Computed values

| crystal | symmetry | theory | electronic density of states near the Fermi level (within about 0.4 eV) [states/eV per atom] |
|---|---|---|---|
| trigonal InGaPSb | P3m1 | LDA | 0.192 |